Calculated properties

crystal & symmetry & case & functional & theoretical energy gap [eV] & experiment \\
\hline
WTe2 & - & free-standing 2D crystal & DFT (LDA) & 1.1 & - \\
LaAgO2 & R-3m & - & PW91 & 3.0 & - \\
In2IBr & C2/m & 2 + 2 superlattice & HSE06@PBE & 1.2 & - \\
Sb2Se3 & - & free-standing 2D crystal, 2L, θ = 0°, Se aligned over a deeper Se atom & revPBE+D3(BJ) & 0.3 & - \\
Hg2Zn2TeSSe2 & P3m1 & 3 + 3 superlattice & PBE+D4 & 0.0 & - \\
TiSeTe & - & sheet, two layers, turned 180°, Se over Te & DFT (LDA) & 0.0 & - \\
AlInB2N4 & P3m1 & 1 + 1 superlattice & WC & 0.9 & - \\
Tl2O & - & free-standing 2D crystal, 2L, parallel orientation, Tl eclipsing Tl & SCAN & 0.8 & - \\
GaAlNAs & P3m1 & - & DFT-HSE06 & 0.0 & - \\
ordered AlTe0.5Se0.5 & - & free-standing 2D crystal & HSE06@PBE & 2.2 & - \\
ZrTiN & Pmn21 & - & DFT-PBE & 0.0 & - \\
anatase HfO2 & I41/amd & - & PBE+SOC & 4.4 & HfO2 (monoclinic, P21/c): band gap 5.8 eV \\